C16H19NO2S (P-1); r2SCAN+rVV10; effective hole mass parallel to a 4.1 mₑ
FrCmPo2 (R-3m); r2SCAN+rVV10; valence-band hole effective mass within the ab plane 0.42 mₑ; hole mass parallel to the c-axis 3.6 mₑ
DyTbTl2S4 (P2/m); r2SCAN+rVV10; hole effective mass m_h* normal to the (001) plane 0.20 mₑ; hole effective mass along b 0.59 mₑ; effective hole mass parallel to a 0.59 mₑ
MgTcF6 (P-31c); r²SCAN; valence-band hole effective mass within the ab plane 38 mₑ
TlAgTeF6 (P3); r²SCAN; valence-band hole effective mass within the ab plane 12 mₑ; hole mass parallel to the c-axis 13 mₑ
InCuBa4S6 (P21/c); r2SCAN+rVV10; hole mass along an axis tilted 21° from [101] 2.5 mₑ; hole effective mass along b 3.9 mₑ; hole mass along an axis tilted 17° from [10−1] 35 mₑ
Bi2Ba3S7 (C2/m); r2SCAN+rVV10; hole band mass in a direction inclined at 5° to [100] 2.4 mₑ; hole effective mass along b 2.4 mₑ; hole effective mass m_h* at 5° from the (001) normal 10 mₑ
CdSe (P42/mnm); r2SCAN+rVV10; valence-band hole effective mass within the ab plane 1.3 mₑ; hole mass parallel to the c-axis 1.2 mₑ; vs experiment: CdSe (hexagonal (C6v), P63mc): hole mass = 1.1 m_e (single crystal, along c, A band); CdSe (hexagonal, P63mc): hole mass = 0.45 m_e (in the basal plane, 298 K)
Na2RbSbS4 (I-42m); r2SCAN+rVV10; valence-band hole effective mass within the ab plane 2.7 mₑ; hole mass parallel to the c-axis 2.2 mₑ
GeO2 (P6322); r²SCAN; valence-band hole effective mass within the ab plane 6.3 mₑ; hole mass parallel to the c-axis 1.9 mₑ
C26H24CoN10O4S4 (P-1); r2SCAN+rVV10; hole mass along an axis tilted 7° from [1−10] 4.9 mₑ; hole mass along an axis tilted 5° from [110] 30 mₑ
YTlSeS (P-6m2); r2SCAN+rVV10; valence-band hole effective mass within the ab plane 0.55 mₑ; hole mass parallel to the c-axis 0.20 mₑ